Compound & System & Method & Remark & Result \\
\hline
grain-boundary Mg in fcc Al (Σ13 symmetric tilt, plane (510), axis [001]) & substituting for Al, 0.82 solute atoms per nm² & PBEsol + Landauer transport & the same calculation in r2SCAN missed its lab check on pure metals' clean boundaries; may not be converged & excess specific resistance relative to the clean boundary 0.007 fΩ m²; RA product 0.274 fΩ m²; mean reflection coefficient for electrons 29.6 %; specific Landauer conductance (per unit area) 1.079 ×10¹⁵ S/m² \\
OH(a) → H(a) + O(a) on the (211) face of iridium precovered with oxygen at 9.1 atoms/nm² & 1.09 nm² cell & optB88-vdW//rev-vdW-DF2 & the same calculation in rev-vdW-DF2 missed its lab check on clean surfaces' barriers; the layer has a lower arrangement that the search missed; the layer rearranges into a higher form than its reference, and a lower one may exist; the search may have missed a lower arrangement of the layer & TS energy shift, covered minus clean surface, gas-referenced 1.17 eV \\